Within r2SCAN, substitutional Sn on the In site (SnIn) in zinc-blende indium mononitride (1-in-16 replacement) is found to have a calculated energy gap between occupied and unoccupied states of 0.000 eV. Substitutional Sb on the Ge site (SbGe) in zinc germanium dinitride (ZnGeN2) in P3m1 (1-in-9 replacement) was studied in PBE, where its calculated energy gap between occupied and unoccupied states equals 0.000 eV. Within r2SCAN, a neutral Te vacancy (next to 6 Ge) in ScGe2SbTe5 in P3m1 (36-atom cell) is found to have a calculated energy gap between occupied and unoccupied states of 0.331 eV. Within PBEsol, Ni20B6Sn3 in Fm-3m (remark: doubtful: the moment doesn't fit the electron count, so bands are partly filled on this k-mesh) is found to have a calculated energy gap between occupied and unoccupied states of 0.000 eV. Within optB88-vdW, a neutral vacant Se site (VSe) (site 5 of 6) in Mo3WS2Se6 in Cm (supercell of 24 atoms) is found to have a calculated energy gap between occupied and unoccupied states of 0.117 eV. Substitutional Sb on the Bi site (SbBi) (site 2 of 2) in Bi2Pt2ScY in P-4m2 (1-in-8 replacement) was studied in PBE0, where its calculated energy gap between occupied and unoccupied states equals 0.000 eV. Within PBE, substitutional Ti on the Sc site (TiSc) in rock-salt scandium(III) nitride in Fm-3m (3.7% Ti doping) is found to have a calculated energy gap between occupied and unoccupied states of 0.000 eV. Within PBEsol, substitutional Au on the Cd site (AuCd) (next to 1 S and 3 Se) in Cd4S2SeTe in P3m1 (1-in-16 replacement) is found to have a calculated energy gap between occupied and unoccupied states of 0.000 eV. Within HSEsol, N substituting for O (site 1 of 7) in Mg3Zn4O7 in Cm (7.14% N) is found to have a calculated energy gap between occupied and unoccupied states of 1.561 eV, a total spin moment ms of the cell of 1 μ_B and a maximum local spin moment of 0.545 μ_B. Within optB88-vdW, a neutral Cu interstitial defect (Cu_i) in GaB2As3 in P3m1 (supercell of 24 atoms) is found to have a calculated energy gap between occupied and unoccupied states of 0.000 eV. Zn substituting for Cu in CuGaPCl in I212121 (25% Zn) was studied in PBEsol, where its calculated energy gap between occupied and unoccupied states equals 0.000 eV. A neutral Cu interstitial defect (Cu_i) in HfGeZrTiO8 in C2 (supercell of 24 atoms) was studied in PBE0, where its calculated energy gap between occupied and unoccupied states equals 2.569 eV, its total spin moment ms of the cell equals 1 μ_B and its maximum local spin moment equals 0.859 μ_B. Within PBEsol, a neutral P vacancy (site 4 of 4) in Cu4SnP10 in R3m (30-atom cell) is found to have a calculated energy gap between occupied and unoccupied states of 0.000 eV. Within LDA, substitutional Pb on the Ag site (PbAg) in sylvanite AgAuTe4 (1-in-4 replacement) is found to have a calculated energy gap between occupied and unoccupied states of 0.000 eV. Substitutional B on the Si site (BSi) in SiGe in P3m1 (1-in-18 replacement) was studied in GFN1-xTB (tight binding), where its calculated energy gap between occupied and unoccupied states equals 0.000 eV. A freestanding sheet of SnTi3S8 was studied in PBEsol, where its calculated energy gap between occupied and unoccupied states equals 0.000 eV.